DFT results

gaseous Ni(dmap)⁻, triplet, anion of: (1-dimethylamino-2-propoxo)nickel; ωB97X-D3(BJ) (remark: a ground state's spin is unsure); ZPE: 4.667 eV
gas-phase dissociative ionization e⁻ + TaEtCl → TaCl + C2H5⁺ + 2 e⁻; r²SCAN-D4//ωB97X-D3(BJ) (remark: not checked against measurements; a ground state's spin is unsure); thermodynamic energy threshold E_thr at 0 K: 11.62 eV